{"compound": "Zr8FeRh3", "space_group": "C222", "method": "r2SCAN", "Curie point Tc [K]": 133, "MFA critical temperature Tc [K]": 188, "Curie–Weiss θ [K]": 188, "magnon energy bandwidth [meV]": 71}
{"compound": "VMoFe₂", "space_group": "#123", "method": "r2SCAN", "Curie point Tc [K]": 1010, "MFA critical temperature Tc [K]": 1260, "Curie–Weiss θ [K]": -1220, "magnon energy bandwidth [meV]": 614, "magnon stiffness [meV Å²]": 1020, "exchange stiffness constant [pJ/m]": 25}
{"compound": "Cr2VMoO6", "space_group": "R3", "method": "r2SCAN", "Curie point Tc [K]": 366, "MFA critical temperature Tc [K]": 694}
{"compound": "K₂EuBr₄", "space_group": "#55", "method": "r²SCAN+U", "Curie point Tc [K]": 0.34, "MFA critical temperature Tc [K]": 0.68, "Curie–Weiss θ [K]": 0.68, "magnon energy bandwidth [meV]": 0.11, "magnon stiffness [meV Å²]": 0.18, "exchange stiffness constant [pJ/m]": 0.00}
{"compound": "Cr₂ZrO₇", "space_group": "#58", "method": "r2SCAN", "Curie point Tc [K]": 29}
{"compound": "La6GaSn2", "space_group": "P-62m", "method": "r2SCAN", "Curie point Tc [K]": 491, "MFA critical temperature Tc [K]": 688, "Curie–Weiss θ [K]": 674, "magnon energy bandwidth [meV]": 726}
{"compound": "HfMnP", "space_group": "#62", "method": "r2SCAN", "Curie point Tc [K]": 525, "MFA critical temperature Tc [K]": 740, "Curie–Weiss θ [K]": 740, "magnon stiffness [meV Å²]": 473, "exchange stiffness constant [pJ/m]": 9.1}
{"compound": "ordered Zr₀.₅Ti₀.₅Ta", "space_group": "#216", "method": "r2SCAN", "Curie point Tc [K]": 490, "MFA critical temperature Tc [K]": 668, "Curie–Weiss θ [K]": 382, "magnon stiffness [meV Å²]": 584, "exchange stiffness constant [pJ/m]": 4.4}
{"compound": "TiVNi₆", "space_group": "#187", "method": "r2SCAN", "Curie point Tc [K]": 128, "magnon stiffness [meV Å²]": 588, "exchange stiffness constant [pJ/m]": 2.5}
{"compound": "TiNi₄As₂", "space_group": "#136", "method": "r2SCAN", "Curie point Tc [K]": 36, "MFA critical temperature Tc [K]": 41, "Curie–Weiss θ [K]": 41, "magnon energy bandwidth [meV]": 36}
{"compound": "Zr4Mn2In5", "space_group": "P2/m", "method": "r2SCAN", "Curie point Tc [K]": 233, "MFA critical temperature Tc [K]": 962, "Curie–Weiss θ [K]": 962, "magnon stiffness [meV Å²]": 265, "exchange stiffness constant [pJ/m]": 2.2}
{"compound": "Ba₂ThIrO₆", "space_group": "#225", "method": "r2SCAN", "Curie point Tc [K]": 213, "magnon stiffness [meV Å²]": 616, "exchange stiffness constant [pJ/m]": 1.6}
{"compound": "Bi₄VTe₇", "space_group": "#164", "method": "r²SCAN+rVV10", "Curie point Tc [K]": 75}
{"compound": "Zr₃CoCu₂", "space_group": "#65", "method": "r2SCAN", "Curie point Tc [K]": 433, "magnon energy bandwidth [meV]": 278}
{"compound": "Cr₂Co₃Zn", "space_group": "#123", "method": "r2SCAN", "Curie point Tc [K]": 312, "magnon stiffness [meV Å²]": 194, "exchange stiffness constant [pJ/m]": 6.8}
{"compound": "La₅V₃O₇Se₆", "space_group": "#59", "method": "r2SCAN", "Curie point Tc [K]": 31, "MFA critical temperature Tc [K]": 118, "Curie–Weiss θ [K]": 106, "magnon energy bandwidth [meV]": 92, "magnon stiffness [meV Å²]": 41, "exchange stiffness constant [pJ/m]": 0.17}
{"compound": "CaSc5Al3", "space_group": "P63/mcm", "method": "r2SCAN", "Curie point Tc [K]": 90}
{"compound": "La₅Sn₂Bi₂", "space_group": "#64", "method": "r2SCAN", "Curie point Tc [K]": 82, "MFA critical temperature Tc [K]": 99, "Curie–Weiss θ [K]": 99, "magnon energy bandwidth [meV]": 77}
{"compound": "PbEuZr₂O₆", "space_group": "#44", "method": "r²SCAN+U", "Curie point Tc [K]": 3.8, "MFA critical temperature Tc [K]": 4.8, "Curie–Weiss θ [K]": 4.8, "magnon energy bandwidth [meV]": 0.48, "magnon stiffness [meV Å²]": 2.0, "exchange stiffness constant [pJ/m]": 0.04}
{"compound": "rock-salt europium sulphide", "space_group": "#225", "method": "r²SCAN+U", "Curie point Tc [K]": 31, "MFA critical temperature Tc [K]": 42, "Curie–Weiss θ [K]": 42, "magnon energy bandwidth [meV]": 5.3, "magnon stiffness [meV Å²]": 6.8, "exchange stiffness constant [pJ/m]": 0.38, "lab value": "Curie temperature = 16 K (specific heat peak), Curie-Weiss temperature = 18.7 K"}
{"compound": "RhPd₂Pt₂", "space_group": "#166", "method": "r2SCAN", "Curie point Tc [K]": 353}
{"compound": "La₅AgPb₃", "space_group": "#193", "method": "r2SCAN", "Curie point Tc [K]": 262, "MFA critical temperature Tc [K]": 497, "Curie–Weiss θ [K]": 497, "magnon energy bandwidth [meV]": 551, "magnon stiffness [meV Å²]": 628, "exchange stiffness constant [pJ/m]": 1.7}
{"compound": "K₃Na₂IrO₆", "space_group": "#12", "method": "r2SCAN", "Curie point Tc [K]": 90, "magnon stiffness [meV Å²]": 118, "exchange stiffness constant [pJ/m]": 0.55}
{"compound": "Mg₃Mn₂Al₁₈", "space_group": "#227", "method": "r2SCAN", "Curie point Tc [K]": 308, "MFA critical temperature Tc [K]": 446, "Curie–Weiss θ [K]": 446, "magnon energy bandwidth [meV]": 197}